DFT results

[PBEsol] AcHO2 (P21), (100) surface, 4.2 Å film: surface energy = 0.53 J/m2
[PBEsol] Ti2TaMo3(11-20) (P3m1), 6.8 Å thin film: surface energy = 2.62 J/m2
[LDA] Cd6S2Se3Te (P31m), (10-10) surface, 19.3 Å film (remark: doubtful: it includes the strain energy of another functional's geometry): surface energy = 0.48 J/m2
[r2SCAN] Mo6Ag (Fmmm), (001) surface, 15.8 Å film: surface energy = 3.17 J/m2
[OFR2] CuInS2 (copper indium sulfide) (Pna2_1), (010) facet, 11.6 Å thin film (remark: doubtful: it includes the strain energy of another functional's geometry): surface energy = 0.49 J/m2
[HSE06] Mg3Sc4Rh(110) (P4/mmm), 9.2 Å thin film (remark: doubtful: it includes the strain energy of another functional's geometry): surface energy = 1.16 J/m2
[PET-OMAD-S (machine-learned potential)] Au3InSb2 (I4/mmm), (100) surface, 4.0 Å film: surface energy = 0.50 J/m2
[PBEsol] NiSn(10-11) (P6/mmm), 5.2 Å thin film: surface energy = 1.13 J/m2